Simulation summary

CoGaS₈W₄ [F4̄3m, no. 216] by BEEF-vdW => theoretical VBM–CBM gap 0.00 eV
Al₆PSb₅ [Pmmm, no. 47], at p = 1.5 GPa by HSE06 => density of states within about 0.4 eV of the Fermi energy 0.395 states/eV per atom
Fe₂Pt [P3̄m1, no. 164] by r2SCAN-L => mean atomic volume 13.5 Å3/atom
AgCu₂FrS₂ [C2/c, no. 15], C2/c configuration by PBEsol => ΔH_f -0.46 eV atom⁻¹
In₂NSc₆ [Fm3̄m, no. 225] by HSE06 (remark: doubtful: it includes the strain energy of another functional's geometry) => ΔH_f -0.81 eV atom⁻¹
NbWMoS6 [P3m1], +1.5% uniaxial strain along [11-20] by r2SCAN+D3(BJ) => mean lateral strain ε_lat -0.342 %
NbPtSe₆Sn [R3, no. 146] by rVV10 => density of states within about 0.2 eV of the Fermi energy 0.460 states/eV per atom
GaHf₄O₈ [F4̄3m, no. 216] by r2SCAN+SOC => mean atomic volume 15.0 Å3/atom
AlCd₂GaHf₂Ti₂ [Pmm2, no. 25] by r2SCAN+SOC => density of states within about 0.4 eV of the Fermi energy 0.779 states/eV per atom
B₂Co₂LaO₃Y₂ [I4/mmm, no. 139], (001) plane strained biaxially by +1% by LDA => density of states within about 0.2 eV of the Fermi energy 0.329 states/eV per atom
Mo₃S₇TaTe [P3m1, no. 156] by r2SCAN+D3(BJ) => ΔH_f -0.98 eV atom⁻¹
As₃Pd₄Sr₂ [I4̄m2, no. 119] by PET-OMat-S (machine-learned potential) => ΔH_f -0.80 eV atom⁻¹
Fe₄MnPt₃ [Pm, no. 6] by HSE06 => density of states within about 0.4 eV of the Fermi energy 0.328 states/eV per atom, maximum local spin moment 3.965 Bohr magnetons
AlNiRu [P3m1, no. 156] by LDA => net spin moment 0.00 μ_B/atom
Pt4Ni5 [I4/mmm], -0.8% biaxial strain in the (001) plane by PBEsol => lattice strain perpendicular to the (001) planes 0.983 %
Cd₂Ni₃Pt₃ [Pmmm, no. 47], FM spin arrangement by BLYP (remark: doubtful: it includes the strain energy of another functional's geometry) => ΔH_f 0.04 eV atom⁻¹